Q: What does r2SCAN-L give for O4 Ti1 V1 (I4_1md)?
A: The DOS near EF (about ±0.4 eV) is 0.306 states/eV per atom, the spin polarization around the Fermi energy is 98.39 % and the highest spin moment of any atom is 1.015 μB.

Q: What does GGA-PBEsol give for a (110) slab of C1 Hf4 N1 (I4_1md) (5.3-Å-thick slab)?
A: The surface formation energy is 2.7 J m-2.

Task: estimate the HSE result for SrIn2P2 (R-3m).
Answer: calculated widest DOS gap near the Fermi level EF 0.893 eV and calculated E_gap (HOMO-LUMO) 0.893 eV

Q: What does r²SCAN give for a (10-10) slab of Fe3 Ga2 Nb1 (P-3m1) (7.1-Å-thick slab) (remark: doubtful)?
A: The vacuum work function is 4.0 eV.

Task: estimate the HSE06+D3(BJ) result for a neutral vacancy on the cadmium sublattice (VCd) (site 1 of 2) in Cd1 O2 Sn1 (Pmm2) (simulation box of 24 atoms).
Answer: calculated widest DOS gap near the Fermi level EF 0.388 eV

Task: estimate the HSE06+D3 result for a two-dimensional (2D) nanosheet of F2 Mn1 S6 (C2/m) (1L) (remark: not the ground state).
Answer: calculated Eg 3.0 eV

Q: What does DFT-LDA give for the (100) surface of ScCo4Sb2 (P42/mnm) (3.6 Å film)?
A: The calculated Eg is 0.0 eV.

Task: estimate the DFT-LDA result for a (110) slab of Ag1 La1 Y1 Zn1 (F-43m) (15.5-Å-thick slab).
Answer: DOS near EF (about ±0.2 eV) 1.093 states/eV per atom

Q: What does HSE06+D3 give for a two-dimensional (2D) nanosheet of ordered GaTe0.5S0.5 (P-3m1) (2-layer slab)?
A: The calculated Eg is 1.6 eV.

Q: What does r²SCAN give for Hf substituting for Zr (7-fold site) in Zr5Sb4 (P63/mcm) (10% Hf)?
A: The lattice parameter along the a axis is 8.810 Å, the unit-cell edge length c is 5.954 Å, the average distance from the impurity site to the 7 nearest atoms is 3.002 Å and the change in cell volume per atom is -0.350 %.

Q: What does GGA-PBEsol give for a neutral vacancy on the titanium sublattice (VTi) (13-fold site) in Co2 Ir1 Ti3 (P4/mmm) (simulation box of 24 atoms)?
A: The DOS near EF (about ±0.4 eV) is 0.957 states/eV per atom, the spin polarization around the Fermi energy is 10.52 % and the highest spin moment of any atom is 0.880 μB.

Task: estimate the DFT-LDA result for a chlorine-on-sulfur substitution (ClS) in ordered InSe0.75S0.25 (P6_3mc) (substitution level 1/6) (remark: doubtful: it includes the strain energy of another functional's geometry).
Answer: energy of substitution 0.5 eV